DFT results

According to r2SCAN meta-GGA, tetragonal ScZrTi2Sb2 [#107] has a rigidity modulus of 55.5 GPa, a Young's modulus E of 142 GPa, a Poisson ratio of 0.28, a crystal density of 6.31 g/cm³, an incompressibility K of 106 GPa and a universal elastic anisotropy index of 0.96. At the r2SCAN meta-GGA level, trigonal K2Al2Sb2O7 [#164] shows a rigidity modulus of 26.8 GPa, a Young's modulus E of 68.5 GPa, a Poisson ratio of 0.28, a crystal density of 3.64 g/cm³, an incompressibility K of 44.5 GPa and a universal elastic anisotropy index of 2.9. At the r2SCAN meta-GGA level, tetragonal Hf2NbSb [#123] shows a rigidity modulus of 73.5 GPa, a Young's modulus E of 186 GPa, a Poisson ratio of 0.27, a crystal density of 11.5 g/cm³, an incompressibility K of 134 GPa and a universal elastic anisotropy index of 0.18. At the r2SCAN meta-GGA level, tetragonal MgIn8 [#139] shows a rigidity modulus of 5.9 GPa, a Young's modulus E of 16.8 GPa, a Poisson ratio of 0.44, a crystal density of 6.86 g/cm³, an incompressibility K of 44.0 GPa and a universal elastic anisotropy index of 0.20. At the r2SCAN meta-GGA level, hexagonal La3RhIrPdSn3 [#174] shows a rigidity modulus of 41.3 GPa, a Young's modulus E of 109 GPa, a Poisson ratio of 0.32, a crystal density of 9.26 g/cm³, an incompressibility K of 98.2 GPa and a universal elastic anisotropy index of 0.08. At the r2SCAN meta-GGA level, MnIr2Ga8 [C2/m] shows a rigidity modulus of 46.8 GPa, a Young's modulus E of 120 GPa, a Poisson ratio of 0.28, a crystal density of 8.47 g/cm³, an incompressibility K of 89.5 GPa and a universal elastic anisotropy index of 2.6. Experiment gives PbS (Fm-3m) a shear modulus of 33 GPa (cubic, polycrystal, 293 K), a Young's modulus of 84 GPa (cubic, polycrystal, 293 K, isotropic average from single-crystal data), a Poisson's ratio of 0.28 (rock salt, ultrasonic sound velocity), a density of 7.5 g/cm³ (cubic) and a bulk modulus of 52.8 GPa. According to r2SCAN+rVV10, galena (PbS) [#225] has a rigidity modulus of 33.1 GPa, a Young's modulus E of 84.1 GPa, a Poisson ratio of 0.27, a crystal density of 7.58 g/cm³, an incompressibility K of 60.8 GPa and a universal elastic anisotropy index of 1.9. According to r2SCAN meta-GGA, orthorhombic ScCo5Ga7 [#44] has a rigidity modulus of 73.4 GPa, a Young's modulus E of 187 GPa, a Poisson ratio of 0.27, a crystal density of 7.80 g/cm³, an incompressibility K of 135 GPa and a universal elastic anisotropy index of 0.08. According to r2SCAN meta-GGA, tetragonal Ni8Sb [#139] has a rigidity modulus of 83.2 GPa, a Young's modulus E of 219 GPa, a Poisson ratio of 0.32, a crystal density of 9.55 g/cm³, an incompressibility K of 200 GPa and a universal elastic anisotropy index of 0.71. According to r2SCAN meta-GGA, orthorhombic RhPtAuIn [#47] has a rigidity modulus of 55.2 GPa, a Young's modulus E of 151 GPa, a Poisson ratio of 0.37, a crystal density of 15.4 g/cm³, an incompressibility K of 187 GPa and a universal elastic anisotropy index of 0.72. At the r2SCAN meta-GGA level, hexagonal CeNiZn [#189] shows a rigidity modulus of 31.2 GPa, a Young's modulus E of 83.5 GPa, a Poisson ratio of 0.34, a crystal density of 8.12 g/cm³, an incompressibility K of 84.8 GPa and a universal elastic anisotropy index of 0.82. At the r2SCAN meta-GGA level, orthorhombic CsOH [#62] shows a rigidity modulus of 11.0 GPa, a Young's modulus E of 28.3 GPa, a Poisson ratio of 0.28, a crystal density of 4.47 g/cm³, an incompressibility K of 21.7 GPa and a universal elastic anisotropy index of 0.59.